Calculated properties

the reaction Al(CH3)3* → Al(CH3)2* + CH3* on Al/Ni-terminated NiAl(110) precovered with 7.5 Cl per nm², 0.94 nm² cell by optB88-vdW//rev-vdW-DF2 (remark: the same calculation in rev-vdW-DF2 missed its lab check on clean surfaces' barriers; the layer rearranges into a higher form than its reference, and a lower one may exist) -> reverse activation barrier from the separately adsorbed products 1.24 eV
dissociation of adsorbed NH₃ into adsorbed NH₂ and H on O-precovered Mo(110) (10.7 O atoms per nm²), supercell area of 1.12 nm² by RPBE//rev-vdW-DF2 (remark: the layer rearranges into a lower form than its reference; the layer has a lower arrangement that the search missed; the barrier may be too high, as the path starts above the reactants' lowest state) -> reverse activation barrier from the separately adsorbed products 1.44 eV
reaction CpH* → (Cp)* + H* on Rh(111) precovered with 7.9 CO per nm², supercell area of 1.01 nm² by RPBE//rev-vdW-DF2 -> reverse activation barrier from the separately adsorbed products 0.72 eV, energy of the transition state less that on the clean surface, both relative to the gas 1.23 eV
reaction Si2H6* → SiH3SiH2* + H* on Si-terminated CoSi2(111) precovered with 6.3 CH2CHCH2 per nm², supercell area of 1.12 nm² by r²SCAN+rVV10//rev-vdW-DF2 (remark: the same calculation in rev-vdW-DF2 missed its lab check on clean surfaces' barriers; the surface itself rearranges; the layer rearranges into a higher form than its reference, and a lower one may exist; the search may have missed a lower arrangement of the layer; the barrier may be too low, as DFT didn't follow the whole path; a lower path may have been missed) -> reverse activation barrier from the separately adsorbed products 1.58 eV
the reaction SiH4* → SiH3* + H* on Co/Si-terminated CoSi(100) precovered with 20.5 Co per nm², 1.17 nm² cell by r²SCAN+rVV10//rev-vdW-DF2 (remark: the same calculation in rev-vdW-DF2 missed its lab check on clean surfaces' barriers; the energy of spin polarization is rev-vdW-DF2's; an adsorbed state may be short-lived; the barrier may be too low, as DFT didn't follow the whole path; the slab's lower magnetic state isn't used) -> reverse activation barrier from the separately adsorbed products 1.30 eV
HF* → F* + H* on CO-precovered Ru(0001) (3.9 CO/nm²), supercell area of 1.02 nm² by RPBE//rev-vdW-DF2 -> reverse activation barrier from the separately adsorbed products 1.02 eV
reaction OH* → H* + O* on Si-terminated tetragonal MoSi2(112) precovered with 14.5 O per nm², supercell area of 1.24 nm² by RPBE//rev-vdW-DF2 (remark: the surface itself rearranges; the layer has a lower arrangement that the search missed; counts from the reactant's rearranged layer; the top may be too high, as its layer is in a higher form than the reactant's; may include a further rebuilding of the surface) -> reverse activation barrier from the separately adsorbed products 1.70 eV
reaction IrF* → Ir* + F* on Ir(211) precovered with 7.3 CO per nm², supercell area of 1.09 nm² by r²SCAN+rVV10//rev-vdW-DF2 (remark: the same calculation in rev-vdW-DF2 missed its lab check on clean surfaces' barriers; the layer rearranges into a lower form than its reference; the layer has a lower arrangement that the search missed) -> reverse activation barrier from the separately adsorbed products 0.19 eV
dissociation of adsorbed SiHF into adsorbed SiH and F on the Si-terminated (111) surface of C54-phase TiSi₂ with 17.6 preadsorbed Si atoms per nm², supercell area of 1.36 nm² by rev-vdW-DF2 (remark: this method missed its lab check on clean surfaces' barriers; the surface itself rearranges; the layer rearranges into a lower form than its reference; an adsorbed state may be short-lived; the layer has a lower arrangement that the search missed; the search may have missed a lower arrangement of the layer) -> reverse activation barrier from the separately adsorbed products 1.10 eV
decomposition of AlH(CH₃)₂* to AlH(CH₃)* + CH₃* on the (111) face of Al₃Sc terminated by both aluminum and scandium and carrying 16.4 Al adatoms per square nanometer, supercell area of 1.16 nm² by r²SCAN+rVV10//rev-vdW-DF2 (remark: the same calculation in rev-vdW-DF2 missed its lab check on clean surfaces' barriers; the surface itself rearranges; an adsorbed state may be short-lived; counts from the reactant's rearranged layer) -> reverse activation barrier from the separately adsorbed products 0.16 eV
reaction CO* → C* + O* on Al-terminated θ-CuAl2(001) precovered with 10.9 O per nm², supercell area of 1.46 nm² by r²SCAN+rVV10//rev-vdW-DF2 (remark: the same calculation in rev-vdW-DF2 missed its lab check on clean surfaces' barriers; the surface itself rearranges; the layer rearranges into a higher form than its reference, and a lower one may exist; the layer has a lower arrangement that the search missed; the saddle has no imaginary mode on a rigid slab; may include a further rebuilding of the surface; the saddle is mainly another motion than the bond's breaking) -> reverse activation barrier from the separately adsorbed products 3.51 eV